Computed values

Within r2SCAN+rVV10, 4H-CdI2 [P63mc, no. 186] is found to have a shear modulus (VRH average) of 9.46 GPa, a Young's modulus (Voigt–Reuss–Hill average) of 24.27 GPa and a total energy with respect to the R-3m structure of -0.01 meV per atom. Experimentally, CdI2 (CdI2 type, P-3m1) has a shear modulus of 8.51 GPa (298 K, Hill average of single-crystal elastic constants, Brillouin scattering).